{"formula": "(101) surface of α-cristobalite SiO2 with 4.9 Q³ silanols/nm²", "case": "band of the Si-O stretch of OH bonded to Si (mixed with the bend of OH bonded to Si; motion of the slab's own bonds; the higher in wavenumber of 2 such; 4 modes per cell) at the reacting site after the step O-H* + Si(nPr)(OMe)3 → O-Si(nPr)(OMe)2* + MeOH, A_cell = 1.6 nm²", "xc": "r2SCAN+rVV10", "remark": "the product may have lower forms", "average interatomic distance in the bonds that stretch [angstrom]": 1.619, "Cartesian interatomic force constant along the bond [eV/Å²]": 27.8, "weight of the assigned motion in the band [%]": 54}
{"formula": "otherwise H-terminated Si(110)", "case": "band of the symmetric Si-H stretch of SiH3 bonded to Ge (one mode per cell) at the reacting site after the step Si2H6(g) → SiH3* + SiH3* (at two bonded surface atoms (bare Si and bare Ge)), A_cell = 1.3 nm²", "xc": "GGA-PBEsol", "remark": "the product may have lower forms", "average interatomic distance in the bonds that stretch [angstrom]": 1.501}
{"formula": "β-phase Si3N4 (0001) surface with areal densities of 6.0 NH2/nm² and 6.0 NH/nm²", "case": "band of the Si-N stretch of NH2 bonded to Si (3 modes per cell) at the reacting site before the step N-H* + Ru(EtCp)(dmpd) → N-Ru(EtCp)* + Hdmpd (dmpd = 2,4-dimethylpentadienyl), A_cell = 1.5 nm²", "xc": "r2SCAN+rVV10", "average interatomic distance in the bonds that stretch [angstrom]": 1.728, "Cartesian interatomic force constant along the bond [eV/Å²]": 20.2}